amorphous Al2O3 with 7.2 OH/nm², inhibitor layer of trimethylamine (bound by NMe3 → NMe3*), 1.11 nm² cell / HSE06-D3(BJ)//r2SCAN+rVV10 (remark: r2SCAN+rVV10 missed its lab check on layers' densities and losses; another form might fill its gaps; one patch of a glass that a learned potential made; the slab has a lower form; this layer may not form) / saturation packing density, limited by available sites or by a loss of over 0.5 eV in energy gain relative to the first molecule: 0.9 molecules per nm²
Mo native oxide, modeled as a-MoO3 with 4.1 OH/nm², inhibitor layer of aniline (bound by aniline + OH* → C6H6N* + H2O), 1.46 nm² cell / rev-vdW-DF2//r2SCAN+rVV10 (remark: r2SCAN+rVV10 missed its lab check on layers' densities and losses; one patch of a glass that a learned potential made; this layer may not form) / saturation packing density, limited by available sites or by a loss of over 0.5 eV in energy gain relative to the first molecule: 2.7 molecules per nm²
bare (110) face of molybdenum, inhibitor layer of 1,3-dimethylimidazol-2-ylidene (bound by IMe → C5H7N2* + ½ H2), 1.54 nm² cell / rev-vdW-DF2//r2SCAN+rVV10 (remark: r2SCAN+rVV10 missed its lab check on layers' densities and losses) / saturation packing density, limited by available sites or by a loss of over 2.0 eV in energy gain relative to the first molecule: 2.6 molecules per nm²
bare (110) face of tungsten, inhibitor layer of hexanethiol (bound by HexSH → C6H13S* + ½ H2), 1.48 nm² cell / r2SCAN+rVV10 (remark: this method missed its lab check on layers' densities and losses) / saturation packing density, limited by available sites or by a loss of over 2.0 eV in energy gain relative to the first molecule: 6.1 molecules per nm²